monoclinic HfO2 (space group P21/c), Ba–Ba complex (Ba_Hf–Ba_Hf), charge -1, spin 1/2, about C1 symmetry, nucleus: Ba with 10 O at 2.32 to 3.31 Å, part of the defect, 2.45 Å from the atom with the most spin; HSE06 (remark: this charge is never the stable one; the isotropic part lacks core polarization); isotropic ¹³⁷Ba hyperfine coupling a 62.2 MHz; anisotropic ¹³⁷Ba hyperfine parameter b (A∥ = a + 2b) 23.0 MHz